r2SCAN gives tetragonal BaNi2As2 [I4/mmm] a degree of current spin polarization (negative when minority-spin dominated) of 0.0 %, a smallest unscreened plasma frequency for any polarisation direction of 2.63 eV, a max. eigenvalue of the ωp tensor of 5.25 eV, a product of bulk resistivity and electron mean free path of 11.7 10⁻¹⁶ Ω m², a ρλ figure of merit along the optimum axis of 8.9 10⁻¹⁶ Ω m² and a resistivity–mean free path product along the least favorable axis of 31.3 10⁻¹⁶ Ω m².

r2SCAN predicts that yttrium scandium selenide (YScSe4) [P4mm] has a degree of current spin polarization (negative when minority-spin dominated) of 0.0 %, a smallest unscreened plasma frequency for any polarisation direction of 0.27 eV, a max. eigenvalue of the ωp tensor of 6.59 eV, a product of bulk resistivity and electron mean free path of 22.6 10⁻¹⁶ Ω m², a ρλ figure of merit along the optimum axis of 15.1 10⁻¹⁶ Ω m² and a vF (rms) of 13.03 10⁵ m/s.

r2SCAN predicts that BaBi3 [Pm-3m] has a degree of current spin polarization (negative when minority-spin dominated) of 0.0 %, a smallest unscreened plasma frequency for any polarisation direction of 6.28 eV, a max. eigenvalue of the ωp tensor of 6.28 eV, a product of bulk resistivity and electron mean free path of 13.3 10⁻¹⁶ Ω m², a ρλ figure of merit along the optimum axis of 13.3 10⁻¹⁶ Ω m² and a resistivity–mean free path product along the least favorable axis of 13.3 10⁻¹⁶ Ω m².

r2SCAN+rVV10 gives CoCu2AgAu7O2 [R3m] a degree of current spin polarization (negative when minority-spin dominated) of 0.0 %, a vF (rms) of 10.27 10⁵ m/s, a smallest unscreened plasma frequency for any polarisation direction of 1.31 eV, a product of bulk resistivity and electron mean free path of 13.1 10⁻¹⁶ Ω m², a ρλ figure of merit along the optimum axis of 9.0 10⁻¹⁶ Ω m² and a resistivity–mean free path product along the least favorable axis of 176.6 10⁻¹⁶ Ω m².

r2SCAN+rVV10 predicts that potassium sodium platinum germanide (K2NaPtGe4) [Pmmn] has a degree of current spin polarization (negative when minority-spin dominated) of 0.0 %, a vF (rms) of 5.74 10⁵ m/s, a smallest unscreened plasma frequency for any polarisation direction of 0.57 eV, a product of bulk resistivity and electron mean free path of 35.2 10⁻¹⁶ Ω m², a ρλ figure of merit along the optimum axis of 22.7 10⁻¹⁶ Ω m² and a resistivity–mean free path product along the least favorable axis of 375.9 10⁻¹⁶ Ω m².

r2SCAN+rVV10 predicts that yttrium gallium iodide (YGaI) [P-3m1] has a degree of current spin polarization (negative when minority-spin dominated) of 0.0 %, a vF (rms) of 2.80 10⁵ m/s, a smallest unscreened plasma frequency for any polarisation direction of 0.71 eV, a product of bulk resistivity and electron mean free path of 93.2 10⁻¹⁶ Ω m², a ρλ figure of merit along the optimum axis of 71.6 10⁻¹⁶ Ω m² and a resistivity–mean free path product along the least favorable axis of 234.8 10⁻¹⁶ Ω m².

r2SCAN gives CsRh2PbBi [P4/nmm] a degree of current spin polarization (negative when minority-spin dominated) of 0.0 %, a smallest unscreened plasma frequency for any polarisation direction of 0.64 eV, a max. eigenvalue of the ωp tensor of 3.31 eV, a product of bulk resistivity and electron mean free path of 36.5 10⁻¹⁶ Ω m², a ρλ figure of merit along the optimum axis of 24.9 10⁻¹⁶ Ω m² and a resistivity–mean free path product along the least favorable axis of 538.1 10⁻¹⁶ Ω m².

r2SCAN gives indium niobium sulfide (InNbS2) [P-6m2] a degree of current spin polarization (negative when minority-spin dominated) of 0.0 %, a smallest unscreened plasma frequency for any polarisation direction of 2.61 eV, a max. eigenvalue of the ωp tensor of 3.45 eV, a product of bulk resistivity and electron mean free path of 25.7 10⁻¹⁶ Ω m², a ρλ figure of merit along the optimum axis of 22.5 10⁻¹⁶ Ω m² and a resistivity–mean free path product along the least favorable axis of 35.9 10⁻¹⁶ Ω m².

r2SCAN+rVV10 gives cesium zirconium selenide (Cs3Zr4Se8) [Pm] a degree of current spin polarization (negative when minority-spin dominated) of 0.0 %, a vF (rms) of 4.02 10⁵ m/s, a smallest unscreened plasma frequency for any polarisation direction of 0.20 eV, a product of bulk resistivity and electron mean free path of 42.0 10⁻¹⁶ Ω m², a ρλ figure of merit along the optimum axis of 19.9 10⁻¹⁶ Ω m² and a max. eigenvalue of the ωp tensor of 3.31 eV.

r2SCAN+rVV10 gives Cs2Mo3As3 [P-6m2] a degree of current spin polarization (negative when minority-spin dominated) of 0.0 %, a vF (rms) of 2.64 10⁵ m/s, a smallest unscreened plasma frequency for any polarisation direction of 0.61 eV, a product of bulk resistivity and electron mean free path of 65.2 10⁻¹⁶ Ω m², a ρλ figure of merit along the optimum axis of 27.6 10⁻¹⁶ Ω m² and a resistivity–mean free path product along the least favorable axis of 205.5 10⁻¹⁶ Ω m².

r2SCAN+rVV10 predicts that the Ba-Hg compound Ba2Hg [I4/mmm] has a degree of current spin polarization (negative when minority-spin dominated) of 0.0 %, a vF (rms) of 4.62 10⁵ m/s, a smallest unscreened plasma frequency for any polarisation direction of 3.29 eV, a product of bulk resistivity and electron mean free path of 18.4 10⁻¹⁶ Ω m², a ρλ figure of merit along the optimum axis of 16.7 10⁻¹⁶ Ω m² and a resistivity–mean free path product along the least favorable axis of 23.0 10⁻¹⁶ Ω m².

r2SCAN gives Y3Ir2Ge3 [Cmcm] a degree of current spin polarization (negative when minority-spin dominated) of 0.0 %, a smallest unscreened plasma frequency for any polarisation direction of 2.35 eV, a max. eigenvalue of the ωp tensor of 3.97 eV, a product of bulk resistivity and electron mean free path of 25.7 10⁻¹⁶ Ω m², a ρλ figure of merit along the optimum axis of 16.8 10⁻¹⁶ Ω m² and a resistivity–mean free path product along the least favorable axis of 35.9 10⁻¹⁶ Ω m².

r2SCAN gives Ti2Rh6B [Fm-3m] a degree of current spin polarization (negative when minority-spin dominated) of 0.0 %, a smallest unscreened plasma frequency for any polarisation direction of 4.57 eV, a max. eigenvalue of the ωp tensor of 4.57 eV, a product of bulk resistivity and electron mean free path of 11.0 10⁻¹⁶ Ω m², a ρλ figure of merit along the optimum axis of 11.0 10⁻¹⁶ Ω m² and a resistivity–mean free path product along the least favorable axis of 11.0 10⁻¹⁶ Ω m².

r2SCAN predicts that calcium rhodium boride (CaRh2B2) [Fddd] has a degree of current spin polarization (negative when minority-spin dominated) of 0.0 %, a smallest unscreened plasma frequency for any polarisation direction of 1.85 eV, a max. eigenvalue of the ωp tensor of 2.61 eV, a product of bulk resistivity and electron mean free path of 41.3 10⁻¹⁶ Ω m², a ρλ figure of merit along the optimum axis of 33.4 10⁻¹⁶ Ω m² and a resistivity–mean free path product along the least favorable axis of 66.8 10⁻¹⁶ Ω m².

r2SCAN+rVV10 gives neodymium antimonide (NdSb2) [Cmce] a degree of current spin polarization (negative when minority-spin dominated) of 0.0 %, a vF (rms) of 7.17 10⁵ m/s, a smallest unscreened plasma frequency for any polarisation direction of 1.02 eV, a product of bulk resistivity and electron mean free path of 33.9 10⁻¹⁶ Ω m², a ρλ figure of merit along the optimum axis of 18.0 10⁻¹⁶ Ω m² and a resistivity–mean free path product along the least favorable axis of 252.7 10⁻¹⁶ Ω m².

r2SCAN+rVV10 predicts that potassium nickel hydride (K2NiH5) [P4/mmm] has a degree of current spin polarization (negative when minority-spin dominated) of 0.0 %, a vF (rms) of 6.39 10⁵ m/s, a smallest unscreened plasma frequency for any polarisation direction of 0.79 eV, a product of bulk resistivity and electron mean free path of 49.7 10⁻¹⁶ Ω m², a ρλ figure of merit along the optimum axis of 19.9 10⁻¹⁶ Ω m² and a resistivity–mean free path product along the least favorable axis of 195.7 10⁻¹⁶ Ω m².